| formula | symmetry | system | theory | remark | result |
|---|---|---|---|---|---|
| CoO2Pt | R-3m, no. 166 | Nb-on-Co substitution, substituted fraction x = 1/7 | BEEF-vdW | - | largest local spin magnetic moment μ_spin 0.235 Bohr magnetons |
| Hf3N5TiZr | R3m, no. 160 | neutral Zr vacancy, 40 atoms/cell | r2SCAN meta-GGA | - | mean radial displacement of the defect's first coordination shell (positive outward) 0.065 angstrom; max. displacement of host atoms 0.085 angstrom |
| CrMnSe4 | - | neutral Mn vacancy in a sheet, 36 atoms/cell | r2SCAN meta-GGA | - | DOS within ~0.4 eV of EF 0.391 states/eV per atom; spin polarisation in the vicinity of the Fermi level 53.71 %; total spin magnetic moment of the cell 24.92 Bohr magnetons; largest local spin magnetic moment μ_spin 3.273 Bohr magnetons |
| Mg3La2Co2 | C2/m | - | r2SCAN meta-GGA | - | length of lattice vector a 10.13 angstrom; unit-cell parameter b 4.410 angstrom; lattice constant c 7.291 angstrom; ρ 4.826 g cm⁻³; average nearest-neighbor distance ⟨dNN⟩ 2.710 angstrom; β (conventional cell) 98.10 deg |
| YRu2Zn2C | P4/mmm | In substituting for Zn, 12.5% In | DFT (PBEsol) | - | DOS within ~0.4 eV of EF 0.439 states/eV per atom |
| Ba6PtSb2 | P31m, no. 157 | Pb-on-Sb substitution, substituted fraction x = 1/6 | r2SCAN meta-GGA | - | DOS within ~0.4 eV of EF 0.840 states/eV per atom |
| Bi2Li3Nd(11-20) surface | P-3m1, no. 164 | slab thickness = 4.7 Å | MACE-MPA-0 (machine-learned potential) | - | surface energy γ 0.55 J/m2 |
| Sc5RhAg4 | P4/mmm | - | HSE06 hybrid DFT | doubtful | DOS within ~0.2 eV of EF 0.539 states/eV per atom |
| In3La10Sb3 | P-62m, no. 189 | neutral In on the La site (14-fold site), relative to the pure elements, supercell of 32 atoms | PET-OMat-S (machine-learned potential) | - | E_f 0.49 eV |
| Th2NBiO | I-4m2 | S substituting for N, 1 in 5 | r2SCAN meta-GGA | - | calculated width of the largest electronic gap close to EF 0.695 eV; calculated energy gap between occupied and unoccupied states 0.000 eV |
| Au5Ag6Ga | - | (001) film, about 12 Å thick ({110} on the underlying tetragonal axes) | r2SCAN meta-GGA | doubtful | DOS within ~0.2 eV of EF 0.298 states/eV per atom |
| CaCs2Se2 | Ibam, no. 72 | - | PET-OMAD-S (machine-learned potential) | - | K0 17 GPa |
| CoNi7Pd3Pt | Pmm2, no. 25 | - | r2SCAN meta-GGA | doubtful: the cell isn't fully relaxed | volume 12.3 Å3/atom |
| Al2In3N2P3 | Imm2, no. 44 | - | DFT (PBEsol) | without LO-TO splitting | highest Γ-point phonon frequency 500 cm⁻¹ |
| Cs2PbBr4 | C2/m | (100) surface, 6.2 Å film | r2SCAN meta-GGA | - | E_vac − E_CBM 1.72 eV |
| Au2BiIn | Pmmn, no. 59 | - | r2SCAN meta-GGA | - | length of lattice vector a 4.445 angstrom; unit-cell parameter b 5.558 angstrom; lattice constant c 7.783 angstrom |
| SrPdPt2O6 | Cmmm | Cu substituting for Pd, 1 in 4 | r2SCAN meta-GGA | - | length of lattice vector a 7.336 angstrom; unit-cell parameter b 10.39 angstrom; lattice constant c 3.213 angstrom; mean dopant-site bond length (CN = 4) 1.980 angstrom; per-atom volume change ΔV/V0 -0.507 % |
| GeNb(001) surface | P213, no. 198 | slab thickness = 7.6 Å | r²SCAN+SOC | - | surface energy γ 1.78 J/m2 |
| FeNi7 | I4/mmm, no. 139 | - | PBEsol+DMFT | - | maximum long-time d-shell magnetic moment in the paramagnetic phase 2.489 Bohr magnetons; max. d-shell μ_inst 2.726 Bohr magnetons |
| CrFO4Y | C2/m, no. 12 | neutral Cr vacancy, relative to the pure elements, supercell of 28 atoms | HSE06 hybrid DFT | doubtful | E_f 9.17 eV |
| Ba2Bi2LiAgS2Se4 | Amm2 | - | HSE06 hybrid DFT | doubtful: it includes the strain energy of another functional's geometry | excess enthalpy over a mechanical mixture of Cmcm BaBiLiSSe2 and Cmcm BaBiAgSSe2 -1.772 meV atom⁻¹ |
| AgAl6NiTi4 | Imm2, no. 44 | neutral Ni on the Al site (site 4 of 6), relative to the pure elements, supercell of 24 atoms | HSE06 hybrid DFT | doubtful: it includes the strain energy of another functional's geometry | E_f 0.55 eV |
| ordered GaSe0.5S0.5 | Cm, no. 8 | neutral Se vacancy (site 3 of 3), 36 atoms/cell | r²SCAN+D3(BJ) | - | mean radial displacement of the defect's first coordination shell (positive outward) -0.285 angstrom; max. displacement of host atoms 0.355 angstrom |
| HfPdPtSc | F-43m, no. 216 | - | r2SCAN meta-GGA | - | DOS within ~0.4 eV of EF 0.764 states/eV per atom |